DFT results

YbIn2Se4 in Cccm, at 300 K by r2SCAN+rVV10 => third- to second-order force ratio F$_{3}$/F$_{2}$ in percent at classical thermal displacements 20, 100 × τ$_{4ph}$⁻¹/τ$_{total}$⁻¹ for heat-carrying modes 9, percentage contribution of tunneling to thermal conductivity 14
CaSbAsO$_{6}$ in P$\bar{3}$1c, at a temperature of 300 K by r2SCAN meta-GGA => phonon frequency below which 50% of the heat is carried for a grain size of 100 nm 105 cm⁻¹, phonon frequency below which 90% of the heat is carried for a grain size of 100 nm 255 cm⁻¹
NiGaO3 in P-1, at 300 K by r2SCAN+U => lattice heat conductivity 14 W/mK, isotopically pure lattice thermal conductivity 14 W/mK, κ$_{lat}$ (grain size 100 nm) 8.1 W/mK, phonon thermal diffusivity 4.2 mm²/s, isochoric heat capacity Cv 3.24 MJ/(m³ K), anharmonic phonon linewidth as a percentage of phonon frequency (weighted by heat capacity) 1.5
Zn2AlAsO6 in C2/c, at 600 K by r2SCAN meta-GGA => third- to second-order force ratio F$_{3}$/F$_{2}$ in percent at classical thermal displacements 19, 100 × τ$_{4ph}$⁻¹/τ$_{total}$⁻¹ for heat-carrying modes 9, percentage contribution of tunneling to thermal conductivity 12